Simulation summary

G0W0@r²SCAN gives Cu2Si in P63/mmc an excited-electron lifetime at 2 eV from one-shot GW of 10.0 fs, a hot-electron inelastic mean free path at 2 eV calculated with G0W0 of 10.0 nm, a hot-electron inelastic mean free path at 5 eV calculated with G0W0 of 3.0 nm, a G0W0 quasiparticle lifetime of holes 2 eV below the Fermi level of 15.8 fs and a G0W0 hole inelastic mean free path at 2 eV of 10.5 nm.

hybrid DFT (HSE06) gives LiLa3Ti2O9 in #14 a computed minimum direct energy gap of 4.82 eV, a computed band gap with SOC of 4.79 eV, a ρ_calc of 6.03 g/cm3 and a formation energy with respect to competing phases of 12 meV atom⁻¹.

hybrid DFT (HSE06) predicts that BaGa2Si4 in Fddd has a computed energy gap of 0.00 eV.

hybrid DFT (HSE06) gives AgCuB2S4 in #82 a computed energy gap of 2.91 eV.

DFT (r2SCAN) gives the (100) surface of cubic ReO3 in Pm-3m a surface formation energy of 0.94 J/m^2.

r²SCAN, averaged at 300 K, over all directions predicts that Mg4TiN4 in P-1 has an average hole effective mass of 3.57 m_0.

an independent-particle absorption spectrum (r²SCAN, shifted to HSE06's gap) gives Cd2HfO4 in #62 (remark: 0.83 eV above the gap) an optical absorption edge taken at α = 1 μm⁻¹ of 3.77 eV.

r²SCAN+rVV10 predicts that Rb4Hf2(O2)F10 in #58 has a volume per atom of 15.6 A^3/atom.

DFT (r2SCAN) gives alpha-PbO2-type GeO2(110) a surface formation energy of 1.44 J/m^2.

r²SCAN, for the best-conducting or the mean polarisation gives Mg5Hf9N14 in #12 an Epl of the lowest plasmon mode (best-conducting or average polarization) of 1.97 eV.

DFT (r2SCAN) gives VO in #221 an enthalpy of formation of -2.20 eV/atom. Measurements on VO (face-centred cubic, Fm-3m) find a formation enthalpy of -431.8 kJ/mol, or -2.238 eV/atom (298 K).

hybrid DFT (HSE06) predicts that Nd(OH)3 in #176 (remark: 4f levels left out) has a computed minimum direct energy gap of 5.43 eV.

r²SCAN+rVV10 predicts that Cs3Rb6Tl3Re12Te29Se in #146 has a κph ∥ c (300 K, BTE, r2SCAN) of 0.18 W/m·K, a phonon MFP at 50% of cumulative κL at 300 K from the Boltzmann transport equation with r2SCAN of 23.9 nm and a four-phonon (4ph) share of scattering among the phonons responsible for heat transport at 300 K from the Peierls–Boltzmann equation in r2SCAN of 16.0 %.

DFT (PBEsol) gives Sc2ZrBC3 in P4/mmm a volume per atom of 11.9 A^3/atom.

DFT (r2SCAN) gives CaTiAu2Sn2(001) in #122 a surface formation energy of 1.18 J/m^2.

DFT (PBEsol) gives Rb3KBa4Ti4Nb4O24 in #160 a bulk modulus K of 115 GPa.

HSE06+D3 gives Sb2OSeS in C2/m a computed energy gap of 1.38 eV.

DFT (r2SCAN) predicts that NaTiO2 in #194 has an enthalpy of formation of -2.69 eV/atom.

r²SCAN, quasi-harmonic to first order predicts that HfZrNbAl in #38 has a r²SCAN orientation-averaged coefficient of linear thermal expansion at 300 K of 7.9 ×10⁻⁶ K⁻¹, a r2SCAN average linear TEC in the range 300–1000 K of 8.5 ×10⁻⁶ K⁻¹, an average Grüneisen parameter at 300 K (r2SCAN) of 1.40 and an αV BT (300 K, r²SCAN) of 2.86 MPa/K.

HSE06, on the structure from r²SCAN+rVV10, of the electrons alone, at long wavelengths gives LiTiO(PO4) in #62 a birefringence Δn calculated with HSE06 of 0.158 and a HSE06 refractive index of 1.841.

hybrid DFT (HSE06) predicts that Pb2ZrTiO6 in #160 has a net spin moment of 0.00 μB/atom.

Boltzmann equation in r²SCAN predicts that Ca2Fe2N3 in #12 has an off-diagonal share of the lattice thermal conductivity at 300 K from r2SCAN Boltzmann transport of 3.35 % and a mean relative spectral width of the phonon modes at 300 K from Boltzmann transport theory at the r²SCAN level of 2.14 %.

PBEsol, with the gap widened to HSE06's gives c-BAs (carriers: holes) an ε∞ (scissor-corrected to the HSE06 gap) of 8.8 and a static dielectric constant with the band gap corrected to the HSE06 value of 8.9.

r²SCAN+U+rVV10 gives W4PCl11 in #12 a highest magnetic moment on any atom of 1.75 Bohr magnetons, a net magnetization of 0.00 T and an energy of the lowest non-ferromagnetic order relative to the ferromagnetic state of -212 meV per magnetic atom.